Computed values

According to GGA-PBE, TaNbC2 (space group C2) has a mean distance from C to its 5 nearest neighbours of 2.195 Å.